initially bare amorphous HfO2, then modified (O replaced by 2 F: 0.8 per nm²), recoil ejection of HfF from the surface, kick along the outward normal to the group HfF as a whole with ligands that it shared with its neighbours, which has 5 Hf-O and 1 F-Hf bonds to the surface and whose Hf lies 1.08 Å below the highest atom, 1.19 nm² cell at 0 K
functional: r2SCAN+rVV10 on r2SCAN geometries
remark: not checked against measurements; a learned potential made the glass
unrelaxed removal energy of neutral HfF (all atoms fixed): 20.99 eV

Si(110) with one chemisorbed hydrogen atom on every atop site, recoil ejection of H from the surface, H on top of the slab with 1 H-Si bond to the surface, kicked 50° off the outward normal along a random unobstructed azimuth, 1.25 nm² lateral cell, 0 K
functional: HSE06 on r2SCAN geometries
remark: the same calculation in r2SCAN missed its lab check on differences between elements' cohesive energies
energy cost of removing a neutral hydrogen atom with all atomic positions fixed: 3.48 eV